DFT results

## Hf2CN(10-10) surface (space group P-3m1, no. 164), 11.0 Å thick film
r²SCAN results
density of electronic states g(E) within roughly 0.2 eV on either side of the Fermi level: 0.455 states/eV per atom

## GaP, neutral interstitial Ga (Ga_i), 32-atom supercell
PBEsol results
maximum displacement of a host atom from its unrelaxed position: 0.103 Å

## GaAlAs2 (space group P-4m2, no. 115), Si-for-Al substitution (Si_Al), +2% biaxial strain in the (001) plane, 1/8 doping
PBE+D3(BJ) results
substitutional energy: 1.77 eV

## Cs2PbSnBr6 (space group Fm-3m, no. 225)
AM05 results
calculated band gap: 1.02 eV